2-atom Cu cluster on H-covered Si(100)-(2×1), each dimer atom bearing one H, most stable structure located, not reacted with the substrate; PBEsol (remark: the same calculation in r2SCAN+rVV10 missed its lab check); energy per atom relative to the bulk metal 1.39 eV; binding energy per atom against free atoms (positive if bound) 2.68 eV
W ad-cluster of 3 atoms on a freestanding MoS2 sheet one layer thick, lacking one in 16 of its top S atoms, most stable structure located, not reacted with the substrate; PBEsol (remark: the same calculation in r2SCAN+rVV10 missed its lab check; rests on an intact structure that is metastable against reacting with the surface; the flat form isn't level); energy per atom relative to the bulk metal 3.15 eV; binding energy per atom against free atoms (positive if bound) 6.00 eV